Simulation summary

compound	space group	system	functional	remark	result	experiment
HfZrTa2S8	#10	-	PBE+D3(BJ)	-	formation energy -1.4 eV per atom	-
ZrTiCl8	#3	(1+1) SL	vdW-DF-cx	doubtful: it includes the strain energy of another functional's geometry	formation energy -1.8 eV per atom	-
ThCr2Si2-type SrCo2P2	I4/mmm	-	DFT (PBE)	-	density 5.339 g/cm³; mean distance to the nearest neighbour 2.411 Å; lattice constant a 3.789 Å; lattice constant c 11.59 Å; mean distance from P to its 4 nearest neighbours 2.213 Å	a = 3.794, c = 11.61 Å (ThCr2Si2 type)
anatase HfO2	-	-	GW (G0W0 from PBE)	-	theoretical band gap 6.3 eV	HfO2 (phase not stated): band gap = 5.8 eV (approximate)
ZrSnS2SeTe	P3m1	1 + 1 superlattice	PBE+D3(BJ)	-	theoretical band gap 0.0 eV	-
WSTe	-	two-dimensional crystal	DFT (PBE)	doubtful	ionization potential 4.2 eV	-
Ga2SeS	-	sheet, two layers, parallel, S over Se	DFT-LDA	doubtful	ionization potential 5.6 eV	-
Ti2PdPtGeSi	#115	(2+2) SL	DFT (PBE)	-	formation energy -0.8 eV per atom	-
Fe2Pt4CuNi	#123	(1+1) SL	EAM (force field)	not the ground state	volume 13 Å³ per atom	-
Ba3PBi	#194	-	PBE+D4	-	formation energy -0.9 eV per atom	-
MgCdZn2S3Te	#25	(1+1) SL	DFT (PBE)	-	mean electron effective mass 0.14 electron masses	-
Mn2RhCo	#225	-	rSCAN	-	net magnetic moment 2.1 μB per atom	-
NiPdGe2	#31	(2+2) SL	DFT (PBE)	-	formation energy -0.4 eV per atom	-
Hf2Ti2CN	#119	(1+1) SL	DFT (PBEsol)	-	theoretical band gap 0.0 eV	-
PtSe2	-	two-dimensional crystal	r²SCAN+rVV10	-	ionization potential 6.0 eV	-
TaNbC2	Pmm2	-	MACE-MPA-0 (machine-learned potential)	-	bulk modulus 316 GPa	-
Mg3In3SiGe	#6	(1+1) SL	DFT (PBE)	-	mean distance from Si to its 9 nearest neighbours 2.914 Å; mean distance from Ge to its 9 nearest neighbours 2.955 Å	-
SnS2	-	two-dimensional crystal	DFT-LDA	doubtful: it includes the strain energy of another functional's geometry	formation energy -0.5 eV per atom	-
TaPbS2	#194	-	PET-MAD-S 1.6 (machine-learned potential)	-	formation energy -1.0 eV per atom	-
ZrSnO4	P21/c	-	r2SCAN meta-GGA	-	density 6.044 g/cm³; mean distance to the nearest neighbour 2.070 Å; lattice constant a 5.817 Å; lattice constant b 4.816 Å; lattice constant c 5.793 Å; β of the conventional cell 111.9 °	-
TiPtSi2	#31	-	PET-OMAD-S (machine-learned potential)	-	volume 15 Å³ per atom	-
CoNiGeSi	#25	-	LDA (VWN)	-	density of states within about 0.4 eV of the Fermi level 0.537 states/eV per atom	-
Bi2Se3	-	two-dimensional crystal	DFT-LDA	-	electron affinity 5.2 eV	-
InGaTe2	-	two-dimensional crystal, two monolayers stacked with a 180° twist, tellurium above tellurium	PET-MAD-S 1.6+D3(BJ) (machine-learned potential)	-	binding energy of the two layers 0.150 J/m²	-
MoReS2Te2	#8	-	DFT-LDA	-	density of states within about 0.4 eV of the Fermi level 0.409 states/eV per atom	-
CdHgTe2	#156	-	DFT (PBE)	-	formation energy -0.3 eV per atom	-
Cd2PCl	-	two-dimensional crystal	PBE+D3(BJ)	-	lattice constant a 4.304 Å; mean distance to the nearest neighbour 2.548 Å; height between the outermost atoms 3.797 Å	-
GaS	-	two-dimensional crystal	r²SCAN+D3(BJ)	-	electron affinity 3.7 eV	-
Zr2TaNbN4	#8	(1+1) SL	AM05	-	theoretical band gap 0.0 eV	-
Zr4C2SeS	#187	(1+1) SL	MACE-MPA-0 (machine-learned potential)	-	shear modulus (Hill average) 99.18 GPa; Young's modulus (Hill average) 247.1 GPa; highest zone-centre vibration of the computed cell 463.0 cm⁻¹; Poisson's ratio (Hill average) 0.246; longitudinal speed of sound in a polycrystal 6.746 km/s; transverse speed of sound in a polycrystal 3.917 km/s	-
HfSSe	-	two-dimensional crystal, two monolayers in the same orientation, sulfur above hafnium	DFT-LDA	doubtful	ionization potential 5.8 eV	-
AlGaN2	P3m1	2 + 2 superlattice	DFT (PBEsol)	-	volume 11 Å³ per atom	-